Q: What does r2SCAN+U give for FeMg7O8 [Fm-3m, #225]?
A: The ρ_calc is 3.90 g/cm³ and the E_hull (compound itself excluded from the hull) is 9 meV/atom.

Q: What does DFT (r2SCAN) give for ZrBa6O8 [Fm-3m, #225]?
A: The calculated smallest direct gap is 3.02 eV.

Task: estimate the G0W0 with spin-orbit coupling result for Ba5In3HfTa3O18 [P1].
Answer: calculated VBM–CBM gap 4.65 eV

Q: What does DFT (r2SCAN) give for Ru2Mo2Ti3 [R-3m, #166]?
A: The bulk modulus K is 221 GPa.